Within r2SCAN, (111) cleavage with Ge replacing Cu atoms at the fracture plane in Cu (space group Fm-3m) (Γ_Ge = 4.52 nm⁻² (1 per 4 primitive 2D cells), cell charge q = 0, cleaved between atomic planes spaced by 2.06 Å) (remark: not checked against measurements) is found to have an energy per unit cross-sectional area to cleave into two relaxed surfaces of 2.51 J/m². (111) cleavage with Zn replacing Al atoms at the fracture plane in Al (space group Fm-3m) (Γ_Zn = 3.63 nm⁻² (1 per 4 primitive 2D cells), cell charge q = 0, cleaved between atomic planes spaced by 2.30 Å) was studied in RPBE on rescaled r2SCAN geometries (remark: not checked against measurements), where its energy per unit cross-sectional area to cleave into two relaxed surfaces equals 1.438 J/m².